First-principles data

- Nd4FeOS6 (P63mc): r2SCAN electron mass (along c) 1.7 m_e
- Na2 Pb1 Te4 U1 (No. 10): r2SCAN+rVV10 electron mass (along b) 2.8 m_e, electron mass (along [10−1]) 30 m_e
- Br1 I1 Ti1 (No. 31): r2SCAN+U+rVV10 electron mass (along b) 3.3 m_e, electron mass (along a) 4.8 m_e
- Ba2Si3O8 (P21): r2SCAN electron mass (at 10° from c) 0.44 m_e, electron mass (at 10° from the normal to the bc plane) 0.49 m_e, electron mass (along b) 0.52 m_e